Computed values

According to r²SCAN, intermetallic NpAl2 (Fd-3m, #227) has a L* value of 81, a CIELAB a* (+ red, − green) of 1, a CIE 1976 b* coordinate of 1 and a chroma C* of 1. At the HSE level, PtAuCl4 (platinum gold chloride) (P-1, #2) shows a maximum absolute local magnetic moment on Au (atomic-sphere integration) of 0.45 μB and a maximum absolute local magnetic moment on Cl (atomic-sphere integration) of 0.10 μB. According to r²SCAN, Y2Ni2Ir5 (R-3m) has an ε1 at 633 nm of -8.7 and an Im(ε) at 633 nm of 30. According to r²SCAN, intermetallic MgZn13 (Fm-3c, #226) has an absorption cross section per particle volume (C_abs/V) for a small sphere immersed in water, 400 to 700 nm of 5.9 μm²/μm³ and an absorption cross section per particle volume (C_abs/V) for a small sphere immersed in water, 700 to 1350 nm of 1.7 μm²/μm³. At the r²SCAN level, intermetallic Y5In (Cm, #8) shows a Drude plasma frequency of 1.31 eV, a root-mean-square Fermi velocity of 1.99 ×10⁵ m/s, a ρλ of 65.6 ×10⁻¹⁶ Ω m², a ħω_p,min of 0.78 eV, a Drude plasma energy (maximum over directions) of 1.85 eV and a best-axis ρλ of 37.5 ×10⁻¹⁶ Ω m². According to r²SCAN, Na2LaPuS4 (sodium lanthanum plutonium sulfide) (P2/m, #10) has a hole effective mass along the b axis of 1.5 mₑ and a hole eff. mass (c direction) of 6.6 mₑ. According to r2SCAN shifted to the HSE06 gap, scheelite-type NaLaMo2O8 (I-4, #82) has a long-wavelength refractive index of 2.05, an ε∞ of 4.21, a refractive index at a wavelength of 589 nm of 2.10, a Δn(λ → ∞) of 0.050, a Δn(589 nm) of 0.055 and an Abbe number Vd of 28. In the lab, NaLaMo2O8 (I41/a) shows a refractive index of 1.97 (single crystal, approximate, 1-10% Nd-doped laser crystal). At the r2SCAN + SOC level, CsNbCl6 (C2/c) shows a spin-splitting energy ΔE (VB) of 0.00 meV, a VB spin-splitting coefficient α of 0.00 eV Å, a spin splitting of the conduction band of 0.00 meV and a CB spin-splitting coefficient α of 0.00 eV Å. According to r²SCAN, intermetallic Ca3Ag2Al4 (C2/m, #12) has a Drude plasma frequency of 3.57 eV, a root-mean-square Fermi velocity of 5.22 ×10⁵ m/s, a ρλ of 21.6 ×10⁻¹⁶ Ω m², a ħω_p,min of 2.81 eV, a Drude plasma energy (maximum over directions) of 4.28 eV and a best-axis ρλ of 15.3 ×10⁻¹⁶ Ω m². At the r²SCAN level, intermetallic Ce2Ir2Pb (P4/mbm, #127) shows a 5d-projected electron count per Ce site in the occupied bands of 2.4, an occupied Ce 5d band center relative to the Fermi level of -2.86 eV, a 4f-projected electron count per Ce site in the occupied bands of 1.1, an occupied Ce 4f band center relative to the Fermi level of -1.15 eV, a 5d-projected electron count per Ir site in the occupied bands of 7.9 and an occupied Ir 5d band center relative to the Fermi level of -2.58 eV. According to r²SCAN, KCaCoH6 (potassium calcium cobalt hydride) (F-43m, #216) has a closest Co–H contact distance of 1.54 Å, a closest Ca–H contact distance of 2.60 Å and a closest K–H contact distance of 2.60 Å. According to r²SCAN, Tl2(IO3)3 (P-1, #2) has a hole effective mass mh* at 6° to the [1−10] axis of 2.7 mₑ, a hole effective mass mh* at 17° to the [110] axis of 4.8 mₑ and an effective mass of holes at 17° to the ab-plane normal of 9.2 mₑ. According to r²SCAN, intermetallic BaAgZnIn2 (Imm2, #44) has a wavelength of the reflectance dip of 690 nm and a R_min at the reflectivity dip of 56 %. According to r2SCAN+rVV10 shifted to the HSE06 gap, LiBiOS (Pca21) has a calculated optical absorption onset relative to Eg of 0.02 eV, a photon energy at which the direct absorption coefficient reaches 10 μm⁻¹ of 1.86 eV and a photovoltaic efficiency limit of a 0.5 μm film from direct optical transitions of 32.6 %. According to r²SCAN, YFe2Co2B (Cmm2) has a closest Co–B contact distance of 2.05 Å, a closest Fe–B contact distance of 2.10 Å, a closest Fe–Co contact distance of 2.42 Å, a closest Y–Co contact distance of 2.90 Å and a closest Y–Fe contact distance of 2.93 Å. At the r²SCAN level, intermetallic SrNi2Ir (R-3m, #166) shows a modulus of rigidity of 38.5 GPa, an E-modulus of 102 GPa, a transverse contraction ratio of 0.32, a calculated density of 8.51 g/cm3, a bulk modulus −V(∂P/∂V) of 85.2 GPa and a universal elastic anisotropy index of 7.3. At the r²SCAN level, TaNi9Sn2 (P4/mmm) shows an ε1 at 633 nm of -6.2 and an Im(ε) at 633 nm of 25. According to r2SCAN+rVV10, CuPdCl6 (copper palladium chloride) (C2/m, #12) has an E_form of -0.64 eV per atom. At the HSE level, BaSrYBiO6 (P222, #16) shows a calculated smallest direct gap of 3.72 eV, a bandgap calculated with spin–orbit coupling (SOC) of 3.77 eV and a calculated lowest direct energy gap with spin–orbit effects of 3.77 eV. According to r²SCAN, ZrVSb (zirconium vanadium antimonide) (I4/mmm, #139) has a bulk modulus B of 116 GPa. According to r²SCAN, TiCrSi (P-62m) has a 3d-projected electron count per Ti site in the occupied bands of 3.0, an occupied Ti 3d band center relative to the Fermi level of -2.16 eV, a 3d-projected electron count per Cr site in the occupied bands of 5.2, an occupied Cr 3d band center relative to the Fermi level of -2.28 eV, a 3p-projected electron count per Si site in the occupied bands of 3.1 and an occupied Si 3p band center relative to the Fermi level of -3.68 eV. According to r²SCAN, KHoP4O12 (C2/c) has an elastic stiffness constant C44 of 35.2 GPa, an elastic stiffness constant C55 of 33.3 GPa, an elastic stiffness constant C66 of 28.5 GPa, an elastic stiffness constant C15 of -2.2 GPa, an elastic stiffness constant C25 of 4.7 GPa and an elastic stiffness constant C35 of -2.1 GPa. At the r²SCAN level, intermetallic YTi2Rh4Al (R-3m, #166) shows an average QTAIM charge of Y of 1.64 e, an average QTAIM charge of Ti of 1.44 e, an average QTAIM charge of Rh of -1.61 e and an average QTAIM charge of Al of 1.94 e. At the r²SCAN level, TaAuZn2 (P4/mmm) shows an absorption cross section per particle volume (C_abs/V) for a small sphere immersed in water, 400 to 700 nm of 17 μm²/μm³ and an absorption cross section per particle volume (C_abs/V) for a small sphere immersed in water, 700 to 1350 nm of 5.0 μm²/μm³.